Calculated properties

[r²SCAN] orthorhombic Al1 Cr1 (#74), (110) surface, 6.1 Å film (remark: doubtful): density of states within about 0.2 eV of the Fermi energy = 0.537 states/eV per atom, spin polarization near EF = 28.88 %, largest atomic spin magnetic moment = 3.263 μB
[r²SCAN] Lu2FeS4 (Fd-3m), Al substituting for Fe, 1 in 4 (remark: doubtful: the run may have ended in a false, metastable or unconverged electronic or spin state): density of states within about 0.4 eV of the Fermi energy = 0.233 states/eV per atom, spin polarization near EF = -87.11 %, total spin magnetic moment of the cell = 11.15 μB, largest atomic spin magnetic moment = 3.345 μB
[DFT-LDA] monoclinic C1 Mo6 N3 Ti2 (#5), neutral Mo vacancy (next to 3 N), 36-atom cell: density of states within about 0.4 eV of the Fermi energy = 0.536 states/eV per atom
[GGA-PBEsol] monoclinic Ni1 Rh1 Ta2 V4 (#6): density of states within about 0.4 eV of the Fermi energy = 1.061 states/eV per atom, Voigt–Reuss–Hill shear modulus = 102.0 GPa, E_VRH = 265.6 GPa, maximum phonon frequency at Γ (simulation cell) = 348.9 cm^-1, energy of mixing ΔE_mix (reference states: V₆RhNi and Ta₆RhNi, both in space group Pm3̄) = 33.46 meV/atom, Poisson's ratio (Hill) = 0.303